Computed values

compound & system & theory & remark & distance from the sheet's mid-plane [Å] \\
\hline
single Ag adatom on a free-standing pristine hexagonal SiO$_{2}$ bilayer & where it lands & r2SCAN+rVV10 & this method missed its lab check & 4.10 \\